First-principles data

We ran HSE06@PBE on BeZnO$_{2}$ (space group P3m1, no. 156) and found that its computed maximum bandgap in the neighbourhood of the Fermi energy is 3.974 eV and its computed energy of the lowest unoccupied state relative to the highest occupied state is 3.974 eV.
We ran DFT-PBE on ordered Sn$_{0.3}$Ge$_{0.3}$Si$_{0.4}$ (space group Cm, no. 8) and found that its lattice parameter along the a axis is 7.248 angstrom, its cell length b is 4.185 angstrom and its c-axis lattice parameter is 17.26 angstrom.